{"formula": "Hf5TiCN5", "sg": "Pm", "case": "neutral V_N defect (site 3 of 5), 24-atom simulation cell", "xc": "r2SCAN", "average displacement of first-nearest-neighbor atoms away from the defect site [Å]": 0.054, "maximum host-atom displacement [Å]": 0.110}
{"formula": "Sr2Pd4CuSi3", "sg": "P-4m2", "case": "Sb substituting for Si (4-fold site), 1 in 12", "xc": "HSE06", "remark": "doubtful: it includes the strain energy of another functional's geometry", "ΔE_sub [eV]": -0.74}
{"formula": "KCr5Se8", "sg": "C2/m", "case": "neutral V_Se defect (site 4 of 4), 28-atom simulation cell", "xc": "HSE06", "computed largest spacing between adjacent energy levels near the Fermi level [eV]": 0.495, "computed E_LUMO − E_HOMO [eV]": 0.495, "net magnetic moment of the simulation cell (spin only) [Bohr magnetons]": 32, "largest local spin magnetic moment μ_spin [Bohr magnetons]": 3.615}
{"formula": "CrWCN", "sg": "P3m1", "case": "S substituting for N, 1 in 9", "xc": "r2SCAN", "unit-cell parameter a [Å]": 2.840, "c [Å]": 5.444, "mean dopant–neighbour distance over the 6 closest atoms [Å]": 2.249, "change in cell volume per atom [%]": 2.495}
{"formula": "Zr3Fe2Cu", "sg": "P4/mmm", "case": "(1 1 0) facet, film thickness 4.4 Å", "xc": "r2SCAN", "average nearest-neighbor distance [Å]": 2.489, "z_max − z_min of the slab's atomic positions [Å]": 2.298, "shortest interatomic distance [Å]": 2.435}
{"formula": "In3NP2", "sg": "Cm", "case": "As_N defect (site 2 of 2), on 1 of 6 sublattice sites", "xc": "MACE-MPA-0 (machine-learned potential)", "ΔE_sub [eV]": -0.91}
{"formula": "ZrNbMn2", "sg": "Fm-3m", "case": "(1 1 0) facet, film thickness 4.4 Å", "xc": "MS-PBEl", "remark": "doubtful: it includes the strain energy of another functional's geometry", "E_surf [J m-2]": 1.92}
{"formula": "U2Pt2In", "sg": "P4_2/mnm", "case": "(1 0 0) facet, film thickness 14.8 Å", "xc": "GAM", "remark": "doubtful", "work function φ [eV]": 3.30}
{"formula": "La3Ni2IrZn3", "sg": "P-6", "xc": "r2SCAN", "electronic density of states near the Fermi level (within about 0.4 eV) [states/eV per atom]": 0.626, "ΔH_mix relative to LaIrZn (P-62m) and LaNiZn (P-62m) [meV/atom]": -7.767}
{"formula": "ScZn2", "sg": "P6_3/mmc", "xc": "HSE03", "volume [Å^3/atom]": 17.2}
{"formula": "delta′-NbN", "sg": "P63/mmc", "case": "F substituting for N, 25% F", "xc": "PBEsol+DMFT", "largest lasting magnetic moment of any d shell in the paramagnetic regime [Bohr magnetons]": 0.185, "max. d-shell μ_inst [Bohr magnetons]": 1.662}
{"formula": "Au4Ag", "sg": "C2/m", "case": "(110) surface, 3.4 Å film", "xc": "r2SCAN", "remark": "doubtful", "electronic density of states near the Fermi level (within about 0.2 eV) [states/eV per atom]": 0.366}
{"formula": "Y2Pd4GaSn3", "sg": "P-4m2", "case": "neutral Sn vacancy (5-fold site), 30-atom cell", "xc": "HISS", "electronic density of states near the Fermi level (within about 0.4 eV) [states/eV per atom]": 0.411}
{"formula": "ordered CaAgAl0.5Ga2.5", "sg": "Amm2", "xc": "r2SCAN", "remark": "doubtful: the k-mesh, or the interpolation on it, may be too coarse", "unit-cell parameter a [Å]": 5.854, "b [Å]": 5.855, "c [Å]": 11.70}
{"formula": "Rb2VCl4Br2", "sg": "I4/mmm", "case": "(1 0 0) facet, film thickness 10.6 Å", "xc": "r2SCAN", "average nearest-neighbor distance [Å]": 2.603, "z_max − z_min of the slab's atomic positions [Å]": 10.45, "shortest interatomic distance [Å]": 2.268}
{"formula": "RbNa2Au3BiSb", "sg": "R3m", "xc": "HSE06", "ΔH_mix relative to RbNa2Au3Bi2 (R-3m) and RbNa2Au3Sb2 (R-3m) [meV/atom]": 1.118}